{"formula": "gaseous AsI2⁻", "case": "singlet, anion of: arsenic diiodide", "xc": "ωB97X-D3(BJ)", "remark": "a ground state's spin is unsure", "Hirshfeld charge on As [e]": -0.34, "Hirshfeld atomic charge of each I [e]": -0.33}
{"formula": "α-quartz SiO2(0001) (9.7 geminal silanols per nm²) with adsorbed CH3F", "case": "molecular adsorption, coverage 0.70 nm⁻²", "xc": "HSE06-D3//r2SCAN+rVV10", "remark": "the same calculation in r2SCAN+rVV10 missed its lab check", "energy of adsorption, negative when adsorption is favorable [eV]": -0.23}
{"formula": "amorphous In-Ga-Zn oxide (In:Ga:Zn = 3:1:2)", "case": "Zn atom (bonded to 4 O; 3.99 Å from the defect) at interstitial H (charge +1; as a hydroxyl; nearest metals In at 2.6 Å, In at 2.7 Å, In at 2.8 Å, Ga at 2.8 Å and In at 2.9 Å)", "xc": "r²SCAN", "remark": "not checked against measurements; a learned potential made the glass; without the cell's charged background, about 0.2 eV higher per unit of positive charge; with the core hole its sign may differ", "Zn 1s XPS binding energy shift (initial-state approximation) referenced to the mean of all Zn sites in the defect-free film [eV]": 0.62, "initial-state zinc 1s core-electron binding energy minus that of the same atom without the defect [eV]": 0.26}
{"formula": "gas-phase reaction TeH(NiPr2) → TeH + NiPr2", "xc": "a collision-limit estimate on r2SCAN-D4//PBE0-D3(BJ)", "remark": "not checked against measurements; spin-orbit coupling is treated only roughly", "log10 of the upper limit to the high-pressure-limit rate constant (s⁻¹) at 200 °C": 3.3, "log10 of the upper limit to the high-pressure-limit rate constant (s⁻¹) at 300 °C": 5.9, "log10 of the upper limit to the high-pressure-limit rate constant (s⁻¹) at 400 °C": 7.7}
{"formula": "InGaZnO4 in the amorphous state", "case": "O vacancy (charge +1; the missing O was bonded to 2 Ga and 1 Zn; nearest metals Ga at 1.1 Å, Zn at 2.1 Å, Ga at 2.8 Å, Ga at 3.0 Å and Ga at 3.2 Å)", "xc": "HSE06", "remark": "not checked against measurements; a learned potential made the glass", "energy relative to the average of the two neighboring charge states (positive if this form is never stable) [eV]": 1.09}
{"formula": "bare (0001)-oriented β-Si3N4 surface", "case": "C atom (in CH3O; bonded to 3 H and O) of reacted MeOH (split into CH3O (on Si) and H (on N)), at a coverage of 0.67/nm²", "xc": "HSE06 ΔSCF on r2SCAN+rVV10 geometries", "remark": "not checked against measurements; the surface is metastable, as it has a lower form; other products may be lower", "BE(C 1s) − BE(1s of C bonded to 3 H and O in gaseous MeOH) [eV]": -1.15}
{"formula": "isolated slab with 2 metal-atom layers built from bulk P42/nmc HfO2 in the (001) orientation", "case": "hkl for a 3.6 × 3.6 × 5.2 Å cell, adsorbate-free, in-plane cell optimized, symmetry enforced, areas quoted as cleaved", "xc": "HSE06 on r2SCAN+rVV10 geometries", "remark": "this method missed its lab check; keeps its phase only while its symmetry is held; the k-mesh can miss a band edge", "ionisation potential from the bulk valence band maximum averaged over the two faces [eV]": 8.85}
{"formula": "reaction SiF2I(g) → SiFI(g) + F(g)", "xc": "r2SCAN-D4//ωB97X-D3(BJ)", "remark": "not checked against measurements", "dissociation energy at 0 K [eV]": 4.90}
{"formula": "V–Tl pair (neutral atoms, isolated)", "case": "different orbitals for different spins, lowest state found", "xc": "scalar-relativistic r2SCAN", "Nα − Nβ at R = 0.7 Å": 2, "Nα − Nβ at R = 0.8 Å": 2, "Nα − Nβ at R = 0.9 Å": 2, "Nα − Nβ at R = 1 Å": 2, "Nα − Nβ at R = 1.1 Å": 4, "Nα − Nβ at R = 1.2 Å": 4}
{"formula": "the gas-phase dissociative ionization e⁻ + IMe → C5H7N2⁺ (SMILES [CH2]n1[c-][n+](C)cc1) + H + 2 e⁻", "case": "parent molecule: 1,3-dimethylimidazol-2-ylidene", "xc": "B2GP-PLYP-D3(BJ)//ωB97X-D3(BJ)", "remark": "this method's mean absolute error is over its lab check's limit", "minimum energy thermochemically required for the reaction at 0 K [eV]": 10.71}
{"formula": "an adlayer of atomic Cl on Si-terminated ZrSi2(021) (axes c < a < b)", "case": "0.92 nm² cell", "xc": "RPBE//rev-vdW-DF2", "remark": "not checked against measurements; the surface itself rearranges; at best metastable in rev-vdW-DF2; may be far too high, as forms that rebuild the surface were set aside", "adsorbate formation energy averaged over the layer, 12.0 nm⁻², with the chemical potential set by Cl2(g) [eV]": -1.31}
{"formula": "(Ta, N)-codoped Pbcn Hf0.5Zr0.5O2 with 3.12% of the cations replaced by Ta and 1.56% of the anions by N", "case": "unstressed, disorder represented by a single Zr16Hf15TaO63N quasirandom cell", "xc": "HSE06 on r2SCAN+rVV10 geometries", "remark": "not checked against measurements", "energy relative to the polar o-phase (Pca2_1) [meV per formula unit]": 16.4}
{"formula": "(100)-oriented silicon with a bare surface of tilted dimers in p(2×2) periodicity", "case": "etch step PF3(g) → F (on 1 Si) + PF2 (on 1 Si) (PF3 breaking its P-F bond), simulation cell of 1.18 nm²", "xc": "rev-vdW-DF2//r2SCAN+rVV10", "remark": "not checked against measurements", "adsorption energy ΔE_ads of the unreacted species (more negative = more strongly bound) [eV]": -0.72, "E_rxn (product minus isolated reactants) [eV]": -1.65, "net energy change from non-interacting reactants to product at the preferred site among those tested [eV]": -1.59}
{"formula": "m-HfO2(001) on a-SiO2", "case": "O atom (bonded to 1 Si at 1.62 Å and 2 Hf at 2.12 to 2.23 Å; at the interface) in a stack", "xc": "HSE06", "remark": "one small model of the interface", "ground-state IAO charge of O [e]": -0.86}
{"formula": "the reaction CH3NC(CH3)(O)NCH3* → Me-amd* + O* on Rh(111)", "case": "Me-amd: N,N'-dimethylacetamidinate", "xc": "harmonic transition-state theory on optB88-vdW//rev-vdW-DF2", "remark": "the same calculation in rev-vdW-DF2 missed its lab check on barriers", "decadic logarithm of the forward rate coefficient in s⁻¹ at 200 °C": 8.6, "decadic logarithm of the forward rate coefficient in s⁻¹ at 300 °C": 9.5, "decadic logarithm of the forward rate coefficient in s⁻¹ at 400 °C": 10.1, "log10 of the site-normalized backward rate constant in s⁻¹ at unit coverages, 300 °C": -1.6}
{"formula": "single Ta-for-Al substitution 2.1 Å under the mixed Al–Ni termination of NiAl(110)", "xc": "rev-vdW-DF2", "height of Ta relative to the top atomic plane of the clean surface [Å]": -2.03, "off-center displacement of Ta [Å]": 0.09, "distance from the tantalum atom to its nearest nickel neighbor [Å]": 2.44, "distance from the tantalum atom to its nearest aluminum neighbor [Å]": 2.91, "net Bader charge of Ta [e]": 0.99, "maximum host-atom displacement [Å]": 0.12}
{"formula": "amorphous Al2O3 with 7.2 OH per nm²", "case": "reaction O-H* + Ru(tmm)(CO)3 → O-Ru(CO)3(tmm·H)* (Ru(tmm)(CO)3 = tricarbonyl(trimethylenemethane)ruthenium) at a full inhibitor layer of acetic acid (bound by AcOH + OH* → C2H3O2* + H2O; 5.4 per nm²), 1.11 nm² cell, gas at 10 Pa", "xc": "transition-state theory on rev-vdW-DF2//r2SCAN+rVV10", "remark": "not checked against measurements; a surface atom is drawn up, over an unknown barrier; from a constrained structure, not a true saddle; one patch of a glass that a learned potential made; the reference layer relaxed to a lower form; the slab has a lower form; with estimated vibrations", "decadic logarithm of the rate coefficient in s⁻¹ for reaction out of the adsorbed state at 250 °C": -25.3}
{"formula": "the gas-phase insertion MoCl4 + SiF2 → Mo(SiClF2)Cl3", "xc": "CCSD(T)//ωB97X-D3(BJ)", "remark": "the same calculation in ωB97M-V missed its lab check on transition metals' reaction enthalpies", "enthalpy change of the reaction at 298 K [kJ/mol]": -155.4}
{"formula": "pristine Ir(111)", "case": "surface Ir atom (bonded to 9 Ir, and to N of the adsorbate; 0.1 Å above the adsorbate-free surface's top heavy atom) beside intact adsorbed NH3, at a coverage of 0.98/nm²", "xc": "r2SCAN ΔSCF on r2SCAN+rVV10 geometries", "Fermi-referenced Ir 4f7/2 XPS binding energy calibrated to a single measured peak [eV]": 60.74, "ΔEB(Ir 4f7/2) relative to the substrate line [eV]": -0.07, "initial-state contribution to the Ir 4f7/2 core-level shift relative to the substrate peak [eV]": -0.17, "Ir 4f7/2 core-level shift from the substrate line (final-state part only) [eV]": 0.10}
{"formula": "Cu single atom on suspended monolayer h-BN containing a four-atom vacancy cluster (N + 3 nearest neighbours)", "case": "adsorption configuration, supercell of 68 atoms excluding the adatom", "xc": "HSE06+rVV10 on r2SCAN+rVV10 geometries", "absolute HOMO level on the vacuum scale, atom side [eV]": -6.58, "absolute LUMO level on the vacuum scale, atom side [eV]": -5.37}
{"formula": "gaseous BeI2", "case": "name: beryllium diiodide", "xc": "binary-encounter-Bethe (BEB) theory on Hartree-Fock orbitals with an ωB97M-V threshold", "remark": "not checked against measurements", "Maxwellian EII rate coefficient at kT_e = 2 eV [m³/s]": 6.1e-16, "Maxwellian EII rate coefficient at kT_e = 3 eV [m³/s]": 4.6e-15, "Maxwellian EII rate coefficient at kT_e = 5 eV [m³/s]": 2.6e-14, "Maxwellian EII rate coefficient at kT_e = 10 eV [m³/s]": 1.1e-13}
{"formula": "gas-phase reaction Hf(N(CH3)2)4 + cyclo[CH2SiH2CH2SiH2] → Hf(CH2SiH2CH2SiH2N(CH3)2)(N(CH3)2)3", "case": "second reactant: a molecular model of a carbosilane ring of two Si; surface modeled: a low-k organosilicate", "xc": "transition-state theory with Eckart tunneling on r2SCAN-D4//ωB97X-D3(BJ)", "remark": "not checked against measurements; another of the model's groups binds in the highest saddle, which may lie too low", "base-10 logarithm of the limiting high-pressure rate constant k∞ in cm³ molecule⁻¹ s⁻¹ at 100 °C": -22.4, "base-10 logarithm of the limiting high-pressure rate constant k∞ in cm³ molecule⁻¹ s⁻¹ at 200 °C": -21.3, "base-10 logarithm of the limiting high-pressure rate constant k∞ in cm³ molecule⁻¹ s⁻¹ at 300 °C": -20.5, "base-10 logarithm of the limiting high-pressure rate constant k∞ in cm³ molecule⁻¹ s⁻¹ at 400 °C": -19.8}
{"formula": "F⁺ fragment ion production via e⁻ + CHF2OCH3 → CH3OCHF + F⁺ + 2e⁻ in the gas phase", "case": "parent molecule: difluoromethyl methyl ether", "xc": "ωB97M-V//ωB97X-D3(BJ)", "minimum energy thermochemically required for the reaction at 0 K [eV]": 22.76}
{"formula": "gas-phase dissociative ionization e⁻ + Nb(NtBu)F → Nb(NtBu)⁺ + F + 2 e⁻", "xc": "r2SCAN-D4//ωB97X-D3(BJ)", "remark": "not checked against measurements", "minimum energy thermochemically required for the reaction at 0 K [eV]": 12.47}